crystal & system & method & remark & longitudinal surface stress along the 5.06 Å edge of the surface cell (negative if compressive) [N/m] & surface stress τ transverse to the 5.06 Å unit-cell edge (τ > 0 tensile) [N/m] & magnitude of the surface shear stress along the 5.06 Å cell edge [N/m] \\
\hline
polar o-phase (Pca21) Hf0.5Zr0.5O2 (110) film with 8 layers of metal ions and vacuum on both sides & polar c axis, layer-by-layer Hf/Zr ordering, 1 adsorbed H2O per face per 37 Å² surface unit cell & r2SCAN+rVV10 & not checked against measurements & -1.72 & 0.85 & 0.01 \\